Q: What does ωB97X-D3(BJ) give for the protonolysis reaction RuH(O)F₃(g) + H₂(g) → RuH₂(O)F₂(g) + HF(g) (remark: a species has a lower, rearranged form)?
A: The reacting Ru-F bond length in reactant 1 is 1.85 Å, the first-reactant Mayer bond order for the Ru–F bond that undergoes reaction is 0.79 and the q_Hirshfeld(Ru) in the first reactant is 0.88 e.

Task: estimate the HSE06 hybrid DFT result for a Be(Al)-Ca(Al) pair in 2H-aluminium nitride (charge -1, spin 1/2, about C1 symmetry, nucleus: N with 1 Be at 1.80 Å and 3 Al at 1.88 to 1.89 Å, 2.62 Å from the atom with the most spin).
Answer: a_iso(¹⁴N) 15.1 MHz, ¹⁴N dipolar HFCC A_dip (A∥ = A_iso + 2A_dip) 5.87 MHz, CQ(¹⁴N) 0.54 MHz, quadrupole asymmetry parameter 0.24, Voronoi spin population of the atom 0.109 electrons and s-projected spin magnetization within the atom's PAW sphere 0.007 electrons